First-principles data

Task: estimate the DFT-r2SCAN result for Zr6Si2BC (Amm2) (2 + 2 superlattice).
Answer: mean distance from B to its 6 nearest neighbours 2.381 Å